Calculations on NaLi2CoF6 [R3] with PBEsol yield a unit-cell parameter a of 5.151 Å and a lattice parameter c of 14.11 Å.
Calculations on an arsenic-on-phosphorus substitution (As_P) in BaP2V2 [I4/mmm, No. 139] (1 of 10 replaced) with HSE06 yield a density of states within about 0.4 eV of the Fermi energy of 0.478 states/eV per atom.
With HSE06, we obtain for the (010) face of Ag5Cu [Amm2, No. 38] (film 4.2 angstroms in thickness) a WF of 4.18 eV.
With r2SCAN, we obtain for the (101) face of AlPd3 [I4/mcm, No. 140] (film 6.7 angstroms in thickness) a mean nearest-neighbour distance of 2.496 Å, a z_max − z_min of the slab's atomic positions of 4.671 Å and a shortest interatomic contact of 2.468 Å.
Calculations on Li substituting for Mg (next to 1 Bi, 1 In and 10 Mg) in Mg14InBi [P-6m2] (1 in 42) with r²SCAN+rVV10 (remark: doubtful) yield a density of states within about 0.4 eV of the Fermi energy of 0.371 states/eV per atom.
With r2SCAN, we obtain for a cadmium-on-aluminum substitution (Cd_Al) in AlB2BiO6 [C2, No. 5] (1 of 4 replaced) a cell spin magnetic moment of 1 μ_B and a largest on-site spin moment of 0.208 μ_B.
With PBEsol+DMFT, we obtain for Co2PtW [I-4m2, No. 119] a largest long-lived d-shell local moment in the paramagnetic state of 0.551 μ_B and a highest instantaneous on-site magnetic moment of the d electrons of 1.524 μ_B.
Calculations on the (110) face of BaCa4Te5 [C2/m, No. 12] (film 8.6 angstroms in thickness) with PBEsol yield an IP of 4.69 eV.
With LDA, we obtain for Ta substituting for Rh in CsCl-type RhIn [Pm-3m] (12.5% Ta) a density of states within about 0.4 eV of the Fermi energy of 0.661 states/eV per atom.
With r2SCAN, we obtain for the (001) face of C3Ta2Zr [I4/mmm, No. 139] (film 6.8 angstroms in thickness) a WF of 3.56 eV.
Calculations on the (010) face of In2Se6Ti3 [C2/m, No. 12] (film 5.3 angstroms in thickness) with GAM (remark: doubtful: it includes the strain energy of another functional's geometry) yield a surface energy σ of 0.24 J/m2.
Calculations on VWAsP [Pmn21] with LDA (remark: doubtful: it includes the strain energy of another functional's geometry) yield a ΔHf of -0.48 eV/atom.